Computed values

1. (010)-oriented ScSi contact on (001)-oriented silicon, with phosphorus substituted for silicon at the interface, 1.69×10¹⁴ per cm²: r2SCAN meta-GGA (remark: a lone dopant may differ; an idealized interface; this method failed its lab check) partition energy (inside ScSi less inside Si) -1.19 eV
2. C49-TiSi₂(010)//Si₀.₅Ge₀.₅(001) interface, Bi on Ge/Si site, 1.62×10¹⁴ per cm²: HSE06 hybrid DFT (remark: the reference site may not be converged; a lone dopant may differ; an idealized interface; the same calculation in r2SCAN failed its lab check) partition energy (inside C49-TiSi2 less inside Si0.5Ge0.5) 1.35 eV